Compound, Space group, Method, Remark, Result
KNaBaSnO4, P-1, MACE-MPA-0 (machine-learned potential), -, isotropic shear modulus μ (Hill approximation) 28.31 GPa; E_VRH 69.72 GPa; maximum zone-centre phonon frequency ω_max of the modelled cell 489.0 cm⁻¹; alloy formation enthalpy from the C2/m parent compounds K2BaSnO4 and Na2BaSnO4 15.47 meV atom⁻¹
ordered InP0.2As0.4Sb0.4, R3m, DFT-PBE, -, isotropic shear modulus μ (Hill approximation) 16.27 GPa; E_VRH 43.45 GPa; single-crystal elastic constant C11 65.05 GPa; single-crystal elastic constant C12 41.23 GPa; single-crystal elastic constant C13 24.51 GPa; single-crystal elastic constant C33 86.09 GPa
Co2AgCu intermetallic, Cm, SevenNet-0 (machine-learned potential), doubtful: it relaxed to a cell whose proportions differ from the given one's by over 8%, isotropic shear modulus μ (Hill approximation) 29.71 GPa; E_VRH 82.91 GPa; VRH Poisson's ratio 0.396; vL (polycrystal) 4.331 km/s; vt (polycrystal) 1.800 km/s; Debye temperature (elastic) 257.2 K
lanthanum aluminum iron oxide La4Al3FeO12, Im-3m, PET-OMat-S (machine-learned potential), -, isotropic shear modulus μ (Hill approximation) 117.0 GPa; E_VRH 288.1 GPa; maximum zone-centre phonon frequency ω_max of the modelled cell 726.0 cm⁻¹; alloy formation enthalpy from the Pm-3m parent compounds LaAlO3 and LaFeO3 -8.928 meV atom⁻¹; VRH Poisson's ratio 0.231; vL (polycrystal) 7.127 km/s